NaNiF3 [Pm-3m] by r²SCAN -> largest spin moment on one atom 1.688 μB; vs experimental value: NaNiF3 (perovskite, Pnma): ordered moment 2.2 μB (for Ni, neutron diffraction)